First-principles data

According to DFT-PBEsol, BInN2 [R3m, No. 160] (at the lattice parameters of GaBN2) has a mean nearest-neighbour (NN) spacing of 1.608 Å and a mean bond length between the In site and its 4 nearest neighbours of 1.953 Å. According to DFT-PBEsol, CaZn5O6 [P3m1] has an E_form of -1.7 eV/atom. According to MACE-MPA-0 (machine-learned potential), Cr2Mo3Nb3 [Immm, No. 71] has an E_form of 0.0 eV/atom. According to OFR2, AsIn6N4P [P3m1, No. 156] (at p = 6 GPa) has a cell volume per atom of 18 A^3/atom. At the DFT (r2SCAN) level, Cu3Ge4O12Sr [Im-3, No. 204] (biaxially strained by +1% in the (001) plane) shows a calculated electronic band gap of 1.6 eV. According to SOGGA, ordered MgZnZr0.5Ti0.5Ir [P-4m2, No. 115] has a N(E) within ~0.2 eV of EF of 0.707 states/eV per atom. At the PET-OMat-S (machine-learned potential) level, D019 Ti3In [P63/mmc] (-1% biaxial strain in the (0001) plane) shows a cell volume per atom of 18 A^3/atom. At the SOGGA11 level, CrFe5Pd [R3m, No. 160] shows a N(E) within ~0.2 eV of EF of 1.566 states/eV per atom, an electron spin polarization in an energy window around EF of 10.61 % and a largest local spin magnetic moment μ_spin of 2.040 μ_B.